intermetallic RuPt (space group No. 187), at 6 GPa; r2SCAN meta-GGA; theoretical band gap 0.00 eV
K4BePAs (space group R3m), +2.25% shear strain between [1-100] and [0001]; GLLB-SC (remark: doubtful); hole eff. mass (directional harmonic avg.) 3.551 m_0
MgZrO₃ (magnesium zirconium oxide) (space group No. 99); r2SCAN meta-GGA; mean atomic volume 14.2 A^3/atom
Hg2 S1 Se1 (space group No. 115); DFT (PBEsol); elastic stiffness coefficient c44 20.37 GPa; Poisson's ratio (Voigt–Reuss–Hill average) 0.383; polycrystalline longitudinal sound velocity 3.087 km s⁻¹; speed of sound (shear waves, polycrystal) 1.345 km s⁻¹; Debye temperature from elastic constants 150.4 K